At the r2SCAN level, Pd2ZnIn in P4/mmm, #123 shows a reflectivity (450 nm) of 35 %, a reflectivity (550 nm) of 48 %, a reflectivity (633 nm) of 74 % and a reflectivity (650 nm) of 78 %.
At the r²SCAN+rVV10 shifted to the HSE06 gap level, Cu(OTf)2 in P-1, #2 shows a n_∞ of 1.54, an electronic dielectric constant of 2.37, an index of refraction at 589 nm of 1.55, a birefringence Δn at long wavelengths of 0.084, a double refraction for 589 nm light of 0.093 and an Abbe value of 54.
According to r²SCAN+rVV10, PdPtBi6 in R-3, #148 has a N(E_F) with SOC of 0.48 per eV per atom.
According to r²SCAN shifted to the HSE06 gap, Ag2Cr3TaS8 in Pmna, #53 has a n_a(589 nm) of 3.41, a refractive index at 589 nm for light polarized along b of 3.41 and a n_c(589 nm) of 3.50.